Calculated properties

AlGa₅N₃P₃ (space group #8); r2SCAN+D3(BJ); avg. NN distance (Al): 1.866 Å; avg. NN distance (Ga): 2.037 Å